At the RPBE//rev-vdW-DF2 level, NbBr5* on Si-terminated NbSi2(10-12) precovered by CH3* at 6.5 nm⁻² (A = 1.53 nm²) (remark: the same calculation in rev-vdW-DF2 missed its lab check on clean surfaces; the surface itself rearranges; includes a transfer of charge that depends on the cell, and is probably overstated; it may split as it lands; may include a further rebuilding of the surface) shows an adsorption energy (negative if bound) of -0.07 eV.
At the optB88-vdW//rev-vdW-DF2 level, (CH3)3CNH2 on Ru(0001) with 7.9 preadsorbed CO per nm² (A = 1.02 nm²) (remark: the same calculation in rev-vdW-DF2 missed its lab check on clean surfaces) shows an adsorption energy (negative if bound) of -1.87 eV and a change in adsorption energy from the clean surface (positive if weaker) of -0.39 eV.
At the rev-vdW-DF2 level, AlH3(N(CH3)3) adsorbed on Ir(111) precovered with 1.9 hfac per nm² (1.61 nm² cell, hfac: hexafluoroacetylacetonate) (remark: this method missed its lab check on clean surfaces; it may split as it lands) shows an adsorption energy (negative if bound) of -4.89 eV.
At the optB88-vdW//rev-vdW-DF2 level, AlH3(N(CH3)3) adsorbed on Al-terminated γ-TiAl(110) precovered with 3.7 N(CH3)2 per nm² (1.37 nm² cell) (remark: the same calculation in rev-vdW-DF2 missed its lab check on clean surfaces; the layer rearranges into a higher form than its reference, and a lower one may exist; an adsorbed state may be short-lived) shows an adsorption energy (negative if bound) of -1.30 eV and a change in adsorption energy from the clean surface (positive if weaker) of 0.52 eV.
At the rev-vdW-DF2 level, SiHCl3 adsorbed on Si-terminated PtSi(011) (axes b < a < c) precovered with 6.3 Cl per nm² (A = 1.58 nm²) (remark: this method missed its lab check on clean surfaces) shows an adsorption energy (negative if bound) of -0.31 eV and a change in adsorption energy from the clean surface (positive if weaker) of 0.06 eV.
According to optB88-vdW//rev-vdW-DF2, SiH4* on (CH3)3CN-precovered Si-terminated t-MoSi2(112) (2.4 (CH3)3CN per nm²) (A = 1.65 nm²) (remark: the same calculation in rev-vdW-DF2 missed its lab check on clean surfaces) has an adsorption energy (negative if bound) of -0.36 eV.
According to RPBE//rev-vdW-DF2, MoO2Cl on Mo3Si(110) with Si termination and an O precoverage of 8.9 per nm² (A = 1.35 nm²) (remark: the same calculation in rev-vdW-DF2 missed its lab check on clean surfaces; the surface itself rearranges; the layer rearranges into a higher form than its reference, and a lower one may exist; the layer has a lower arrangement that the search missed) has an adsorption energy (negative if bound) of -2.51 eV and a change in adsorption energy from the clean surface (positive if weaker) of 0.42 eV.
According to ωB97M-V//r2SCAN+rVV10, GaMe3 adsorbed on hydroxylated α-Al2O3(0001), with 5.1 terminal OH and 5.1 bridging OH per nm² (intact molecule, surface coverage 0.73 nm^-2) (remark: not checked against measurements) has an adsorption energy (negative if bound) of -0.95 eV.
According to RPBE//rev-vdW-DF2, N2H4* on I-precovered Mo(110), 5.3 I nm⁻² (A = 1.12 nm²) (remark: the same calculation in rev-vdW-DF2 missed its lab check on clean surfaces) has an adsorption energy (negative if bound) of -0.25 eV and a change in adsorption energy from the clean surface (positive if weaker) of 0.67 eV.
At the r2SCAN+rVV10//rev-vdW-DF2 level, RhH(CO)4* on O-precovered Rh(111), 10.2 O nm⁻² (A = 1.57 nm²) (remark: the same calculation in rev-vdW-DF2 missed its lab check on clean surfaces; it may split as it lands; the slab's lower magnetic state isn't used) shows an adsorption energy (negative if bound) of -2.41 eV.
According to RPBE-D3//r2SCAN+rVV10, CF2 adsorbed on Ge(111), with one Cl on each top Ge atom (coverage 0.80 per nm², intact) (remark: not checked against measurements; at best metastable, as a reacted form is lower in r2SCAN+rVV10) has an adsorption energy (negative if bound) of -0.09 eV.
At the rev-vdW-DF2//r2SCAN+rVV10 level, AsH3 adsorbed on hydroxylated β-Ga2O3(010) with 5.8 terminal OH and 5.8 bridging OH per nm² (intact molecule, surface coverage 0.73 nm^-2) (remark: not checked against measurements) shows an adsorption energy (negative if bound) of -0.30 eV.